Computed values

Crystal  Symmetry  System  Method  Remark  Result
griceite (LiF)  -  -0.5% biaxial strain in the (111) plane  PBE  -  E_strain 0.182 meV atom⁻¹; average in-plane stress (tensile positive) -0.676 GPa
rutile-type RuO₂  -  -1% uniaxial strain along [001]  GFN1-xTB (tight binding)  -  E_strain 0.971 meV atom⁻¹; uniaxial stress σ (positive in tension) -2.647 GPa
zinc-blende GaSb  F-43m  +3% uniaxial strain along [001], other dimensions held  r²SCAN+rVV10  -  E_strain 6.552 meV atom⁻¹; uniaxial stress σ (positive in tension) 2.536 GPa
ZB InP  -  -0.5% uniaxial strain along [111]  PBEsol  -  E_strain 0.252 meV atom⁻¹; uniaxial stress σ (positive in tension) -0.553 GPa
InBN₂  P4̄m2  -3% biaxial strain in the (001) plane, other dimensions held  PBE+D3  -  E_strain 28.62 meV atom⁻¹; average in-plane stress (tensile positive) -15.81 GPa
ScAgSe₂  P3̄m1  +1.5% biaxial strain in the (0001) plane, other dimensions held  PET-OMAD-S (machine-learned potential)  -  E_strain 4.365 meV atom⁻¹; average in-plane stress (tensile positive) 2.168 GPa
w-BN  P6₃mc  +1.6% biaxial strain in the (11-20) plane  PET-OMat-S (machine-learned potential)  -  E_strain 8.979 meV atom⁻¹; average in-plane stress (tensile positive) 14.61 GPa
2H-SiC  P63mc  +1% biaxial strain in the (0001) plane  SevenNet-l3i5 (machine-learned potential)  -  E_strain 3.246 meV atom⁻¹; average in-plane stress (tensile positive) 4.891 GPa
body-centered cubic Rb  -  +1.6% biaxial strain in the (001) plane  r2SCAN  doubtful: the k-mesh, or the interpolation on it, may be too coarse  E_strain -0.150 meV atom⁻¹; average in-plane stress (tensile positive) 0.006 GPa
zincblende CdTe  F4̄3m  -1.5% biaxial strain in the (110) plane, other dimensions held  PET-OMAD-S (machine-learned potential)  -  E_strain 4.488 meV atom⁻¹; average in-plane stress (tensile positive) -1.433 GPa
GeSi3  P3m1  -1.5% uniaxial strain along [0001], other dimensions held  Tersoff (force field)  -  E_strain 2.706 meV atom⁻¹; uniaxial stress σ (positive in tension) -2.825 GPa
D022 TiAl₃  -  +1.6% uniaxial strain along [001], other dimensions held  PET-MAD-S 1.6 (machine-learned potential)  -  E_strain 2.440 meV atom⁻¹; uniaxial stress σ (positive in tension) 3.136 GPa
fcc Ir  -  +3% biaxial strain in the (001) plane  PET-OMat-S (machine-learned potential)  -  E_strain 45.46 meV atom⁻¹; average in-plane stress (tensile positive) 15.89 GPa
CsAu  Pm-3m  +1% biaxial strain in the (001) plane, other dimensions held  rSCAN  -  E_strain 0.659 meV atom⁻¹; average in-plane stress (tensile positive) 0.300 GPa
ordered Sn₀.₂₅Si₀.₇₅  P4̄m2  +1.5% biaxial strain in the (001) plane, other dimensions held  r2SCAN  -  E_strain 5.829 meV atom⁻¹; average in-plane stress (tensile positive) 2.574 GPa
wurtzite AlN  P63mc  +1.5% uniaxial strain along [11-20], other dimensions held  MEAM (force field)  -  E_strain 2.299 meV atom⁻¹; uniaxial stress σ (positive in tension) 4.471 GPa